First-principles data

## Pb3CoTa2O9 (Cmm2)
r2SCAN results
maximum spin magnetic moment on a single atom: 2.650 Bohr magnetons